Ge(100) 2×1 with each dimer SH-capped on one atom and H-capped on the other, the SH-capped atoms all on the same side of the row, etch step (*Ge)2(*GeH)Ge(SH) + HF(g) + HF(g) → (*Ge)2GeF(SH) + *GeH2 + HF(g) (HF breaking the Ge-Ge dimer bond, with a second HF as the proton's relay), initial-state site: d(Ge–S) = 2.26 Å, d(Ge–Ge) = 2.45, 2.46, 2.50 Å, cell area 1.28 nm² by HSE06-D3(BJ)//r²SCAN+rVV10 with a ωB97M-V cluster correction (remark: not checked against measurements) => total co-adsorption energy of the two molecules in the initial state, negative for binding -0.85 eV, E_rxn, isolated reactants to isolated products -0.40 eV, reaction energy with products still adsorbed, relative to the separated reactants -0.85 eV, product desorption energy 0.45 eV
OH-terminated SiO2(101) (α-cristobalite, single silanols, 4.9 OH nm⁻²), etch step (*O)SiF(CH3)2 + HF(g) + NH3(g) → *OH + NH3(g) + SiF2(CH3)2(g) (HF breaking the last Si-O back bond, with NH3 as the proton's relay), supercell cross-section 1.63 nm² by RPBE//r²SCAN+rVV10 (remark: not checked against measurements; a proton is already shared or passed in the adsorbed state) => energy change on co-adsorbing the two unreacted molecules (negative means bound) -0.97 eV